Calculated properties

Crystal; Functional; a-axis length [angstrom]; c-axis lattice parameter [angstrom]; Density ρ [g/cc]; Mean NN distance [angstrom]; Shortest bond length from O to its first coordination sphere [angstrom]; Longest O bond length in the first coordination shell [angstrom]; experiment
wurtzite beryllium monoxide; PBEsol; 2.696; 4.378; 3.014; 1.646; 1.646; 1.654; a = 2.69, c = 4.37 Å (hexagonal), density 3.01 g/cm³ (wurtzite, X-ray density)